Relaxed structures from a DFT study of an O vacancy near the interface of ZrO2/SiO2 on Si(001)

They can include metastable forms and reference structures, such as a clean host or a free molecule. Learned potentials proposed many of the starting structures, and made any amorphous part.

A periodic cell (H4O129Si122Zr33, charge -2), relaxed in r2SCAN:
288
Lattice="10.8885 0 0 0 10.8885 0 1.0815 -0.3679 38.1182" pbc="T T T"
O 2.87 2.721 0.159
O 8.358 8.128 0.223
Si 4.048 3.849 0.317
Si 9.515 9.269 0.319
Si 2.039 7.033 0.407
Si 1.61 1.724 0.452
Si 7.242 6.984 0.525
Si 4.128 9.38 0.463
Si 7.534 1.794 0.605
Si 9.206 3.568 0.651
Si 0.279 8.129 1.587
Si 2.847 0.046 1.65
Si 5.695 2.778 1.683
Si 8.514 0.018 1.752
Si 8.331 5.385 1.827
Si 3.055 5.453 1.761
Si 5.665 8.189 1.779
Si 0.127 2.754 1.896
Si 4.293 1.375 3.013
Si 9.809 6.784 3.04
Si 1.557 9.523 3.041
Si 1.584 4.15 3.114
Si 7.063 9.569 3.087
Si 9.807 1.289 3.24
Si 6.945 4.104 3.192
Si 4.369 6.8 3.167
Si 5.653 0.023 4.415
Si 2.951 2.732 4.412
Si 2.938 8.184 4.419
Si 8.43 8.159 4.404
Si 8.367 2.705 4.465
Si 0.236 5.482 4.48
Si 0.28 10.826 4.529
Si 5.666 5.463 4.57
Si 1.63 1.364 5.825
Si 7.004 1.361 5.815
Si 4.273 4.074 5.84
Si 9.75 4.083 5.81
Si 1.593 6.841 5.818
Si 7.081 6.831 5.841
Si 4.307 9.537 5.798
Si 9.759 9.488 5.835
Si 8.382 -0.009 7.137
Si 2.973 0.01 7.189
Si 0.232 2.72 7.156
Si 5.658 2.722 7.166
Si 8.413 5.442 7.191
Si 2.93 5.465 7.161
Si 0.228 8.15 7.194
Si 5.682 8.185 7.164
Si 9.733 1.355 8.504
Si 1.578 4.108 8.519
Si 7.018 4.075 8.528
Si 4.312 6.804 8.521
Si 1.591 9.52 8.531
Si 7.047 9.541 8.531
Si 4.333 1.373 8.555
Si 9.762 6.8 8.568
Si 11.072 -0.028 9.848
Si 5.71 0.015 9.89
Si 8.365 2.7 9.872
Si 2.969 2.777 9.854
Si 5.664 5.438 9.881
Si 11.113 5.432 9.907
Si 2.97 8.171 9.879
Si 8.384 8.17 9.896
Si 1.577 1.373 11.095
Si 9.698 4.074 11.222
Si 1.601 6.811 11.241
Si 7.006 6.806 11.244
Si 4.372 9.524 11.224
Si 7.043 1.351 11.31
Si 4.331 4.096 11.294
Si 9.72 9.53 11.288
Si 2.981 0.076 12.415
Si 11.074 2.643 12.45
Si 8.351 5.45 12.591
Si 2.979 5.504 12.624
Si 5.694 8.168 12.649
Si 11.121 8.164 12.595
Si 8.344 -0.049 12.714
Si 5.69 2.721 12.674
Si 1.54 4.029 13.732
Si 1.68 9.6 13.764
Si 4.287 1.306 13.949
Si 9.796 1.316 13.951
Si 9.742 6.805 13.951
Si 7.023 4.113 14.052
Si 4.264 6.911 14.07
Si 7.015 9.468 14.173
Si 2.632 2.506 15.087
Si 10.946 5.171 15.089
Si 0.568 0.173 15.182
Si 8.737 2.96 15.211
Si 3.288 8.767 15.239
Si 5.857 5.756 15.337
Si 5.102 10.39 15.25
Si 8.25 7.834 15.477
O 1.578 1.378 15.637
O 9.854 4.074 15.709
O 7.068 6.754 15.798
H 0.847 5.797 16.174
O 3.059 3.31 16.439
O 8.182 2.189 16.547
O 11.208 10.241 16.59
H 5.38 -0.066 16.651
O 2.499 8.644 16.712
O 5.119 5.404 16.753
O 8.92 8.093 16.969
Si 1.293 9.356 17.56
O 6.482 3.554 17.932
Si 7.865 2.718 18.043
Si 2.589 3.367 17.985
O 10.037 5.912 18.014
O 1.069 3.974 18.109
Si 5.311 4.646 18.158
Si 9.79 7.504 18.216
O 11.231 8.241 18.251
O 9.228 3.475 18.536
O 2.663 1.889 18.611
O 3.825 4.197 18.664
Si 10.504 4.497 18.675
O 1.973 10.251 18.725
O 7.458 1.508 19.008
O 5.923 5.57 19.341
Si 2.071 0.745 19.574
O 9.002 7.739 19.644
O 0.568 1.245 19.953
O 6.642 10.09 20.007
O 10.728 4.753 20.249
Si 7.532 0.545 20.293
O 9.125 0.237 20.469
O 2.945 0.568 20.914
Si 6.366 5.19 20.858
Si 10.378 1.013 21.111
O 7.818 4.544 21.115
Si 9.19 7.999 21.243
Zr 5.951 8.812 21.347
O 5.284 4.144 21.5
O 6.345 6.654 21.568
O 10.386 8.946 21.581
O 7.088 1.205 21.689
O 3.254 5.733 21.771
O 10.012 2.405 21.922
Zr 9.72 4.465 21.872
O 4.097 8.218 21.93
O 9.317 6.599 22.109
O 7.851 8.591 22.052
O 2.851 3.132 22.223
Si 3.902 4.341 22.285
O 1.513 7.635 22.252
O 11.004 0.266 22.41
Si 2.995 7.163 22.466
O 5.362 10.281 22.621
Zr 3.168 1.026 22.859
O 11.287 4.809 23.211
Zr 0.658 9.208 23.189
Zr 7.569 6.642 23.391
O 2.546 9.939 23.353
Zr 6.599 0.849 23.601
O 4.942 1.974 23.629
O 1.574 1.8 23.824
O 3.866 4.553 23.946
O 6.449 5.021 23.931
Zr 10.411 1.531 24.046
O 8.842 4.878 24.003
O 8.4 2.009 24.074
O 3.324 7.19 24.133
O 5.869 7.627 24.108
Zr 1.843 3.811 24.246
Zr 4.409 9.216 24.225
Zr 10.41 6.016 24.831
O 11.441 7.833 24.776
O 10.611 10.603 24.846
O 8.711 7.469 24.857
O 6.217 10.147 24.972
O 3.704 0.333 25.119
Zr 7.492 3.619 25.141
Zr 5.014 5.952 25.096
O 10.949 3.101 25.343
O 6.575 1.684 25.639
O 1.364 5.478 25.571
Zr 4.492 2.22 25.771
O 2.659 3.046 26.032
O 5.58 4.044 26.086
Zr 2.112 7.324 26.144
O 3.704 8.757 26.141
O 6.674 6.31 26.438
O 8.563 9.792 26.628
O 3.737 6.034 26.652
O 9.761 6.021 26.715
Zr 6.731 -0.204 26.869
Zr 8.271 7.623 26.871
Zr 10.479 10.429 26.922
O 1.434 0.806 26.998
O 7.986 3.772 27.045
O 1.255 9.141 27.006
Zr 3.021 10.498 27.003
O 9.897 1.486 27.165
Zr 0.901 2.756 27.25
O 4.734 0.875 27.462
O 6.473 8.831 27.705
Zr 6.467 4.921 28.008
O 9.955 7.986 28.139
O 1.845 6.871 28.204
O 7.265 1.141 28.336
O 10.366 3.959 28.36
O 2.205 3.792 28.475
Zr 8.869 2.505 28.569
O 4.85 3.712 28.628
Zr 3.344 5.484 28.651
O 7.991 6.22 28.676
Zr 9.928 5.909 28.889
O 5.193 6.409 29
O 2.772 9.682 29.003
O 10.585 10.361 29.049
Zr 11.709 8.545 29.135
Zr 5.57 1.882 29.323
O 0.855 1.891 29.524
O 7.251 3.483 29.559
Zr 5.795 8.327 29.553
O 5.395 10.496 29.839
O 3.679 1.498 30.014
O 11.021 6.994 30.3
Zr 2.314 2.967 30.356
O 9.219 1.894 30.475
O 2.854 5.128 30.558
O 7.403 8.226 30.585
Zr 3.572 10.35 30.671
Zr 10.848 0.524 30.773
O 9.457 4.704 30.945
O 4.409 8.459 31.066
O 0.951 9.396 31.069
O 5.77 2.535 31.419
Zr 7.814 3.318 31.593
O 1.927 0.893 31.805
O 0.957 3.702 31.805
Si 10.494 4.527 32.154
Si 7.685 8.461 32.159
O 3.445 3.409 32.279
O 6.982 4.991 32.293
Zr 11.155 7.941 32.35
O 9.85 0.126 32.494
O 2.456 7.2 32.504
O 9.163 7.947 32.456
O 7.421 10.019 32.496
Zr 2.374 5.184 32.622
Si 4.781 2.629 32.71
O 7.766 1.764 32.838
O 11.174 5.845 32.809
O 3.199 9.846 32.889
O 6.467 7.666 32.98
Si 8.37 0.303 33.121
O 4.235 1.14 33.09
Si 2.731 0.486 33.18
Zr 4.15 7.993 33.161
O 9.739 3.634 33.306
Si 6.265 5.968 33.395
O 5.406 3.327 34.049
O 11.255 8.781 34.152
O 1.924 0.768 34.52
O 2.547 5.212 34.589
O 8.243 0.108 34.744
O 7.342 5.89 34.664
Si 9.997 3.46 34.953
O 3.563 7.588 35.02
O 11.521 2.879 35.272
O 3.48 2.535 35.544
O 8.793 2.542 35.486
O 9.725 4.932 35.543
O 9.368 7.489 35.479
Si 5.102 2.813 35.583
Si 2.551 6.449 35.635
Si 10.851 8.169 35.586
O 6.2 1.598 35.734
Si 1.958 1.939 35.653
Si 8.571 6.091 35.686
Si 7.812 1.273 35.778
O 1.055 7.016 35.886
O 5.43 3.82 36.826
O 10.906 9.226 36.845
O 1.871 1.252 37.118
O 2.928 5.872 37.106
O 7.911 6.025 37.173
O 8.167 0.79 37.268
H 10.782 3.611 37.439
H 5.857 9.588 37.369
O 4.13 7.877 38.088

A periodic cell (H4O129Si122Zr33, charge -1, net moment 1 μB), relaxed in r2SCAN:
288
Lattice="10.8885 0 0 0 10.8885 0 1.0815 -0.3679 38.1182" pbc="T T T"
O 2.872 2.699 0.186
Si 4.046 3.833 0.296
O 8.36 8.127 0.27
Si 9.519 9.266 0.328
Si 1.607 1.698 0.425
Si 2.026 6.996 0.376
Si 4.12 9.35 0.425
Si 7.26 6.958 0.517
Si 7.543 1.784 0.567
Si 9.219 3.56 0.623
Si 2.85 0.021 1.627
Si 0.284 8.109 1.577
Si 8.508 0.015 1.745
Si 5.702 2.761 1.658
Si 3.053 5.434 1.745
Si 8.347 5.363 1.825
Si 5.661 8.167 1.751
Si 0.128 2.735 1.876
Si 4.298 1.355 2.986
Si 9.817 6.769 3.032
Si 1.563 9.503 3.026
Si 1.584 4.131 3.094
Si 4.368 6.783 3.145
Si 7.054 9.553 3.062
Si 9.805 1.282 3.227
Si 6.952 4.081 3.175
Si 5.651 0.006 4.404
Si 2.955 2.713 4.396
Si 8.426 8.148 4.39
Si 2.943 8.167 4.415
Si 8.37 2.691 4.471
Si 0.242 5.463 4.473
Si 0.28 10.812 4.516
Si 5.669 5.445 4.553
Si 7 1.343 5.809
Si 1.629 1.351 5.812
Si 4.273 4.061 5.825
Si 9.754 4.073 5.809
Si 1.594 6.825 5.812
Si 7.079 6.817 5.828
Si 4.31 9.525 5.793
Si 9.755 9.478 5.822
Si 8.382 -0.023 7.144
Si 2.971 -0.001 7.189
Si 0.235 2.707 7.162
Si 5.656 2.711 7.167
Si 8.412 5.434 7.195
Si 2.933 5.45 7.166
Si 0.225 8.14 7.192
Si 5.684 8.172 7.168
Si 9.735 1.342 8.509
Si 1.58 4.097 8.526
Si 7.016 4.066 8.53
Si 4.314 6.792 8.525
Si 1.587 9.512 8.531
Si 7.046 9.529 8.539
Si 4.331 1.365 8.557
Si 9.762 6.792 8.572
Si 5.71 0.01 9.903
Si 11.074 -0.038 9.867
Si 8.365 2.691 9.886
Si 2.97 2.767 9.877
Si 5.665 5.429 9.899
Si 11.113 5.425 9.921
Si 2.967 8.163 9.89
Si 8.385 8.16 9.918
Si 1.574 1.366 11.118
Si 9.697 4.068 11.237
Si 4.365 9.524 11.233
Si 7.041 1.346 11.325
Si 4.332 4.091 11.314
Si 1.599 6.805 11.255
Si 7.003 6.799 11.265
Si 9.722 9.522 11.308
Si 2.979 0.071 12.447
Si 11.072 2.642 12.482
Si 8.35 5.441 12.623
Si 2.978 5.503 12.648
Si 11.125 8.157 12.621
Si 8.343 -0.051 12.737
Si 5.693 2.716 12.703
Si 5.69 8.171 12.667
Si 1.541 4.03 13.758
Si 1.678 9.594 13.795
Si 4.291 1.302 13.977
Si 9.79 1.314 13.98
Si 9.743 6.8 13.975
Si 7.021 4.106 14.088
Si 4.262 6.917 14.088
Si 7.011 9.47 14.193
Si 2.636 2.509 15.118
Si 10.948 5.171 15.122
Si 0.565 0.172 15.213
Si 8.734 2.951 15.258
Si 3.288 8.77 15.278
Si 5.109 10.392 15.287
Si 5.851 5.764 15.358
Si 8.251 7.838 15.5
O 1.578 1.378 15.646
O 9.857 4.07 15.724
O 7.071 6.755 15.809
H 0.855 5.804 16.197
O 3.057 3.316 16.46
O 8.192 2.179 16.593
O 11.209 10.245 16.614
H 5.391 -0.064 16.685
O 2.505 8.664 16.745
O 5.081 5.434 16.754
O 8.925 8.117 16.974
Si 1.296 9.371 17.6
O 6.482 3.602 17.88
Si 2.582 3.387 18.011
O 10.025 5.933 18.009
Si 7.85 2.753 18.075
O 1.061 3.997 18.105
Si 5.304 4.677 18.161
Si 9.787 7.524 18.234
O 11.235 8.247 18.266
O 2.648 1.911 18.636
O 9.22 3.505 18.551
O 3.824 4.218 18.675
Si 10.501 4.526 18.689
O 1.966 10.278 18.755
O 7.395 1.589 19.07
O 5.935 5.608 19.318
Si 2.051 0.774 19.609
O 8.994 7.78 19.645
O 11.431 1.271 19.965
O 6.594 10.159 20.057
O 10.742 4.796 20.25
Si 7.488 0.612 20.349
O 9.085 0.305 20.483
Si 6.367 5.263 20.848
O 2.924 0.606 20.948
Si 10.348 1.062 21.127
O 7.818 4.615 21.108
Si 9.193 8.061 21.242
Zr 5.934 8.891 21.419
O 5.272 4.222 21.475
O 6.348 6.74 21.528
O 10.389 9.016 21.556
O 3.228 5.808 21.702
O 7.051 1.252 21.752
O 9.991 2.46 21.93
Zr 9.721 4.518 21.875
O 4.073 8.288 21.857
O 9.33 6.659 22.102
O 7.861 8.654 22.065
O 2.861 3.185 22.218
Si 3.881 4.426 22.245
O 1.503 7.715 22.225
O 10.972 0.318 22.425
Si 2.984 7.233 22.42
O 5.243 10.406 22.676
Zr 3.2 1.087 22.879
O 11.293 4.835 23.211
Zr 11.537 9.266 23.187
Zr 7.579 6.712 23.369
O 2.538 10.004 23.41
Zr 6.52 0.922 23.67
O 4.888 2.057 23.723
O 1.59 1.836 23.813
O 3.829 4.688 23.887
O 6.449 5.106 23.859
O 8.842 4.906 23.975
O 5.856 7.713 24.048
Zr 10.405 1.582 24.064
O 8.373 2.045 24.101
O 3.318 7.274 24.091
Zr 1.87 3.846 24.24
Zr 4.385 9.281 24.266
O 11.429 7.851 24.748
O 10.608 -0.24 24.841
Zr 10.401 6.031 24.834
O 8.712 7.479 24.858
Zr 5.007 6.014 25.043
O 6.239 10.164 24.971
Zr 7.486 3.677 25.087
O 3.74 0.369 25.242
O 10.981 3.134 25.345
O 1.368 5.499 25.564
O 6.551 1.7 25.711
O 5.582 4.095 25.945
O 2.713 3.055 25.987
Zr 4.571 2.273 26.129
Zr 2.095 7.344 26.101
O 3.694 8.757 26.153
O 6.678 6.282 26.392
O 3.73 6.05 26.61
O 8.58 9.754 26.628
O 9.76 6.014 26.711
Zr 8.265 7.591 26.883
Zr 10.472 10.461 26.919
Zr 6.756 10.628 26.888
O 1.467 0.819 27.001
O 7.989 3.757 26.996
O 1.224 9.141 26.994
O 9.918 1.515 27.135
Zr 2.993 10.451 27.061
Zr 0.923 2.763 27.259
O 4.77 0.667 27.55
O 6.461 8.772 27.697
Zr 6.444 4.839 27.931
O 4.992 3.242 28.19
O 1.814 6.892 28.17
O 9.905 7.946 28.184
O 7.332 1.054 28.346
O 2.306 3.745 28.447
O 10.387 3.961 28.354
Zr 8.873 2.503 28.566
Zr 3.235 5.536 28.616
O 7.94 6.171 28.644
Zr 9.889 5.894 28.932
O 5.174 6.228 28.964
O 2.746 9.643 29.022
O 10.562 10.377 29.013
Zr 11.651 8.551 29.149
Zr 5.639 1.705 29.408
O 0.875 1.892 29.495
O 7.224 3.456 29.538
Zr 5.826 8.19 29.557
O 5.456 10.407 29.895
O 3.71 1.435 30.036
O 11.038 6.964 30.285
Zr 2.34 2.93 30.384
O 9.223 1.906 30.454
O 2.904 5.082 30.514
O 7.459 8.198 30.539
Zr 3.614 10.254 30.7
Zr 10.863 0.534 30.775
O 9.432 4.714 30.925
O 4.406 8.322 30.984
O 11.755 9.423 31.044
O 5.754 2.539 31.414
Zr 7.801 3.33 31.592
O 0.943 3.733 31.725
O 1.91 0.907 31.803
Si 10.488 4.537 32.127
Si 7.734 8.459 32.118
O 3.425 3.403 32.286
O 6.99 4.971 32.322
O 9.198 7.953 32.446
Zr 11.197 7.96 32.383
O 7.469 10.026 32.422
O 9.876 0.185 32.503
O 2.308 7.262 32.451
Zr 2.368 5.257 32.598
Si 4.754 2.618 32.709
O 7.751 1.767 32.824
O 11.123 5.851 32.809
O 3.191 9.803 32.786
O 6.547 7.646 32.925
Si 8.377 0.311 33.091
Si 2.742 0.425 33.148
O 4.234 1.121 33.083
Zr 4.204 7.758 33.159
O 9.751 3.613 33.277
Si 6.322 5.985 33.439
O 5.398 3.309 34.044
O 11.261 8.811 34.19
O 1.96 0.699 34.513
O 2.446 5.175 34.582
O 8.234 0.1 34.716
O 7.441 5.868 34.662
Si 10.021 3.433 34.916
O 3.532 7.523 35.029
O 11.523 2.811 35.254
O 8.799 2.542 35.469
O 9.8 4.905 35.54
O 9.396 7.487 35.53
Si 1.967 1.886 35.62
O 3.484 2.501 35.558
Si 5.1 2.793 35.566
Si 2.514 6.405 35.625
Si 10.869 8.183 35.609
Si 7.82 1.269 35.744
O 6.209 1.594 35.746
Si 8.649 6.063 35.687
O 1.053 7.028 35.958
O 5.419 3.804 36.819
O 10.905 9.246 36.874
O 1.873 1.219 37.108
O 2.907 5.811 37.103
O 8.189 0.778 37.239
O 7.976 5.968 37.178
H 5.847 9.558 37.335
H 10.812 3.616 37.424
O 4.118 7.844 38.08

A periodic cell (H4O129Si122Zr33, charge +1, net moment 1 μB), relaxed in r2SCAN:
288
Lattice="10.8885 0 0 0 10.8885 0 1.0815 -0.3679 38.1182" pbc="T T T"
O 2.902 2.711 0.142
O 8.408 8.141 0.214
Si 4.079 3.839 0.307
Si 9.575 9.274 0.324
Si 2.078 7.019 0.382
Si 4.157 9.374 0.43
Si 1.644 1.716 0.458
Si 7.563 1.794 0.6
Si 9.243 3.567 0.64
Si 7.3 6.996 0.551
Si 2.886 0.035 1.639
Si 0.324 8.117 1.581
Si 8.552 0.021 1.743
Si 5.728 2.776 1.679
Si 3.09 5.447 1.746
Si 8.382 5.383 1.834
Si 5.694 8.197 1.763
Si 0.161 2.758 1.893
Si 4.327 1.37 3.002
Si 9.853 6.784 3.041
Si 1.598 9.516 3.032
Si 1.618 4.153 3.105
Si 4.405 6.799 3.149
Si 7.095 9.573 3.071
Si 9.839 1.292 3.232
Si 6.982 4.103 3.184
Si 5.687 0.023 4.412
Si 2.983 2.729 4.405
Si 2.977 8.179 4.418
Si 8.46 8.162 4.397
Si 8.401 2.704 4.472
Si 0.276 5.481 4.483
Si 0.311 10.824 4.521
Si 5.7 5.462 4.561
Si 1.657 1.364 5.817
Si 7.032 1.361 5.814
Si 4.303 4.077 5.83
Si 9.784 4.086 5.81
Si 1.626 6.842 5.818
Si 7.11 6.833 5.833
Si 4.342 9.538 5.795
Si 9.786 9.493 5.827
Si 8.411 -0.007 7.145
Si 3.001 0.011 7.19
Si 0.262 2.719 7.164
Si 5.684 2.726 7.17
Si 8.441 5.446 7.195
Si 2.962 5.465 7.169
Si 0.255 8.154 7.195
Si 5.713 8.185 7.17
Si 9.762 1.357 8.511
Si 1.607 4.11 8.524
Si 7.043 4.08 8.53
Si 4.341 6.805 8.527
Si 1.615 9.526 8.532
Si 7.074 9.544 8.537
Si 4.359 1.376 8.555
Si 9.79 6.805 8.57
Si 5.736 0.021 9.9
Si 11.099 -0.026 9.866
Si 8.388 2.703 9.885
Si 2.997 2.779 9.871
Si 5.691 5.441 9.898
Si 11.14 5.438 9.917
Si 2.992 8.175 9.89
Si 8.411 8.174 9.912
Si 1.601 1.379 11.111
Si 9.721 4.083 11.229
Si 4.391 9.535 11.231
Si 7.064 1.356 11.322
Si 4.356 4.101 11.309
Si 1.623 6.816 11.252
Si 7.029 6.815 11.258
Si 9.745 9.534 11.305
Si 3.006 0.085 12.44
Si 11.093 2.653 12.468
Si 2.999 5.508 12.641
Si 8.377 5.461 12.612
Si 11.145 8.168 12.616
Si 8.363 -0.041 12.733
Si 5.713 2.724 12.696
Si 5.713 8.18 12.664
Si 1.557 4.039 13.748
Si 1.702 9.606 13.78
Si 4.313 1.311 13.976
Si 9.813 1.328 13.966
Si 9.764 6.816 13.977
Si 7.046 4.123 14.064
Si 4.283 6.918 14.08
Si 7.027 9.483 14.191
Si 2.647 2.512 15.103
Si 10.969 5.182 15.116
Si 0.585 0.182 15.194
Si 8.758 2.974 15.229
Si 5.876 5.765 15.345
Si 3.304 8.767 15.259
Si 5.12 10.395 15.286
Si 8.258 7.849 15.494
O 1.597 1.382 15.657
O 9.878 4.082 15.734
O 7.084 6.762 15.814
H 0.873 5.807 16.2
O 3.064 3.338 16.444
O 8.188 2.208 16.56
O 11.211 10.236 16.59
H 5.399 -0.065 16.688
O 2.502 8.633 16.724
O 5.124 5.408 16.752
O 8.917 8.123 16.987
Si 1.294 9.349 17.558
Si 7.864 2.736 18.05
Si 2.587 3.395 17.985
O 6.474 3.56 17.96
O 10.023 5.931 18.019
O 1.064 3.993 18.116
Si 5.305 4.658 18.157
Si 9.786 7.523 18.224
O 11.231 8.25 18.272
O 2.66 1.912 18.604
O 9.22 3.495 18.561
O 3.819 4.22 18.676
Si 10.499 4.517 18.667
O 1.973 10.258 18.716
O 7.474 1.519 19.015
O 5.915 5.593 19.339
Si 2.049 0.761 19.533
O 8.999 7.757 19.66
O 11.432 1.26 19.919
O 6.627 10.116 20.025
O 10.724 4.779 20.248
Si 7.519 0.572 20.302
O 9.103 0.25 20.529
O 2.918 0.581 20.888
Si 6.335 5.207 20.851
Si 10.383 1.031 21.1
O 7.791 4.579 21.146
Si 9.167 8.017 21.252
Zr 5.931 8.824 21.328
O 5.256 4.154 21.492
O 6.297 6.669 21.574
O 10.333 8.989 21.631
O 7.043 1.243 21.69
Zr 9.703 4.487 21.843
O 3.226 5.76 21.751
O 10.011 2.419 21.929
O 4.086 8.245 21.996
O 9.306 6.62 22.126
O 7.809 8.592 22.057
O 2.808 3.153 22.204
Si 3.864 4.36 22.253
O 1.491 7.665 22.252
O 11.073 0.308 22.388
Si 2.967 7.175 22.469
O 5.32 10.31 22.624
Zr 3.107 1.034 22.797
O 11.265 4.832 23.213
Zr 11.53 9.233 23.191
Zr 7.541 6.637 23.371
O 2.537 9.964 23.37
Zr 6.547 0.875 23.581
O 4.849 1.966 23.655
O 1.585 1.828 23.847
O 3.831 4.571 23.919
O 6.427 5.017 23.931
Zr 10.4 1.559 24.012
O 8.822 4.885 24.006
O 8.379 2.016 24.076
O 3.289 7.187 24.141
O 5.843 7.621 24.133
Zr 1.817 3.845 24.23
Zr 4.398 9.203 24.2
Zr 10.382 6.036 24.818
O 11.417 7.848 24.783
O 10.585 10.627 24.822
O 8.676 7.469 24.854
O 6.202 10.159 24.953
Zr 7.494 3.635 25.13
Zr 4.984 5.944 25.083
O 3.683 0.329 25.179
O 10.934 3.107 25.336
O 6.547 1.692 25.628
O 1.332 5.481 25.577
Zr 4.492 2.228 25.797
O 2.668 3.049 26.011
O 5.56 4.029 26.064
Zr 2.091 7.325 26.13
O 3.676 8.764 26.131
O 6.645 6.3 26.446
O 8.556 9.785 26.613
O 3.716 6.028 26.652
O 9.721 6.016 26.708
Zr 6.763 -0.198 26.834
Zr 8.249 7.607 26.857
Zr 10.476 10.436 26.89
O 1.421 0.807 26.983
O 1.24 9.144 27.007
Zr 2.992 10.485 27.002
O 7.956 3.769 27.053
O 9.876 1.484 27.151
Zr 0.881 2.759 27.229
O 4.669 0.918 27.466
O 6.441 8.859 27.691
Zr 6.443 4.927 28.004
O 9.93 7.969 28.14
O 1.823 6.875 28.204
O 7.222 1.144 28.318
O 10.342 3.953 28.355
Zr 8.847 2.505 28.547
O 2.178 3.79 28.469
O 4.833 3.697 28.593
Zr 3.309 5.488 28.638
O 7.956 6.217 28.685
Zr 9.892 5.902 28.887
O 5.156 6.416 29.007
O 2.756 9.685 29.006
O 10.561 10.353 29.026
Zr 11.674 8.533 29.131
Zr 5.543 1.896 29.33
O 11.699 1.881 29.512
Zr 5.759 8.335 29.524
O 7.22 3.455 29.561
O 5.365 10.523 29.83
O 3.644 1.522 30.025
Zr 2.254 2.966 30.348
O 10.972 6.988 30.308
O 9.182 1.886 30.473
O 2.816 5.143 30.559
O 7.338 8.221 30.606
Zr 3.548 10.391 30.651
Zr 10.801 0.493 30.754
O 9.396 4.687 30.951
O 4.394 8.489 31.063
O 0.901 9.386 31.064
O 5.736 2.546 31.419
Zr 7.81 3.219 31.572
O 1.859 0.909 31.805
O 11.781 3.712 31.791
Si 10.425 4.526 32.163
Si 7.596 8.397 32.184
O 3.404 3.439 32.271
O 6.978 4.941 32.286
Zr 11.051 7.959 32.347
O 9.728 -0.032 32.403
O 2.418 7.213 32.504
O 9.056 7.859 32.511
Zr 2.271 5.185 32.586
O 7.281 9.914 32.626
Si 4.736 2.652 32.705
O 7.723 1.672 32.804
O 11.109 5.85 32.817
O 3.139 9.876 32.879
O 6.36 7.523 32.972
Si 8.302 0.21 33.132
O 4.184 1.156 33.056
Zr 4.048 8.11 33.118
Si 2.676 0.526 33.173
O 9.704 3.616 33.32
Si 6.509 5.902 33.461
O 5.384 3.343 34.037
O 11.257 8.817 34.122
O 1.906 0.742 34.536
O 2.664 5.214 34.519
O 7.537 5.87 34.683
O 8.273 0.095 34.758
Si 10.021 3.43 34.966
O 3.709 7.533 34.975
O 11.542 2.852 35.254
O 3.488 2.509 35.529
O 8.789 2.548 35.487
O 9.486 7.479 35.512
Si 5.107 2.8 35.577
O 9.851 4.909 35.575
Si 2.657 6.426 35.601
Si 10.95 8.198 35.583
O 6.21 1.588 35.692
Si 1.969 1.916 35.671
Si 7.821 1.267 35.78
Si 8.733 6.079 35.76
O 1.186 7.059 35.795
O 5.452 3.81 36.807
O 11.004 9.228 36.85
O 1.889 1.235 37.131
O 2.983 5.846 37.075
O 7.998 6.006 37.194
O 8.17 0.792 37.268
H 5.881 9.581 37.334
H 10.828 3.599 37.429
O 4.159 7.868 38.053
